First-principles data

Q: What does r²SCAN give for Si3N4 in P63/m (β-Si3N4-type structure, in compression along [2-1-10], other stresses relaxed) (remark: not checked against measurements; the structure may change to another form before the highest stress; the functionals may not fail in the same way; the crystal gives way abruptly)?
A: The ideal compressive strength σ$_{c}$ (first local maximum in true stress) is 54.8 GPa and the compressive strain (L$_{0}$ − L)/L$_{0}$ at the stress peak is 25.5 %.

Q: What does HSE06 on r2SCAN geometries give for InP in F-43m (in compression along [111], other stresses relaxed) (remark: not checked against measurements)?
A: The ideal strength in compression (estimated at the strain where the r2SCAN stress peaks) is 19.5 GPa.

Q: What does r²SCAN give for Ru in P63/mmc (in compression along [10-10], other stresses relaxed) (remark: not checked against measurements; in r2SCAN an instability sets in before the peak)?
A: The ideal compressive strength σ$_{c}$ (first local maximum in true stress) is 67.1 GPa, the compressive strain (L$_{0}$ − L)/L$_{0}$ at the stress peak is 12 % and the ideal strength normalized by Young's modulus is 0.131.

Q: What does PBEsol give for Rh in Fm-3m (in compression along [111], other stresses relaxed) (remark: not checked against measurements; in r2SCAN an instability sets in before the peak)?
A: The ideal compressive strength σ$_{c}$ (first local maximum in true stress) is 81.9 GPa and the compressive strain (L$_{0}$ − L)/L$_{0}$ at the stress peak is 15.1 %.